Task: estimate the r2SCAN+rVV10 result for a Br atom (bonded to 3 F, and to O of the surface) of intact adsorbed BrF3 on hydroxylated α-Al2O3(0001), with 15.3 bridging OH per nm² (coverage 0.73 per nm²).
Answer: shortest bond length Br-F 1.81 Å, longest bond length Br-F 1.92 Å, bond length Br-O (to the surface) 2.20 Å and height above the adsorbate-free surface's top heavy atom 2.3 Å